Computed values

orthorhombic Sr4MgZn3Ge4 (Imm2, #44); r2SCAN (remark: doubtful: it includes the strain energy of another functional's geometry); ΔE_f: -0.60 eV per atom
hexagonal SrCd3Al2 (P6/mmm, #191); PBEsol; ΔE_f: -0.13 eV per atom
rhombohedral Sc6MoO12 (R-3, #148); PBEsol; ΔE_f: -3.33 eV per atom
tetragonal La4CoBi2 (I4/mmm, #139); LDA (remark: doubtful: it includes the strain energy of another functional's geometry); ΔE_f: -0.68 eV per atom
rhombohedral KRuF6 (R-3, #148); LDA; ΔE_f: -2.30 eV per atom
triclinic C18H10Cl2O2Se2 (P-1, #2); r²SCAN+D3(BJ)-ATM; ΔE_f: -0.13 eV per atom
tetragonal Ba4Bi2O (I4mm, #107); LDA (remark: doubtful: it includes the strain energy of another functional's geometry); ΔE_f: -1.56 eV per atom
tetragonal CaCuZn2Se4 (I-42m, #121); LDA; ΔE_f: -0.64 eV per atom
tetragonal SrCu2SiS4 (P-42c, #112); PBEsol; ΔE_f: -0.78 eV per atom
C7H10Se5 (P1); r²SCAN+rVV10; ΔE_f: 0.08 eV per atom
tetragonal CaCuCl4 (I4/mcm, #140); HSE06; ΔE_f: -1.56 eV per atom
rhombohedral CoSnH6 (R-3, #148); vdW-DF-cx (remark: doubtful: it includes the strain energy of another functional's geometry); ΔE_f: 0.20 eV per atom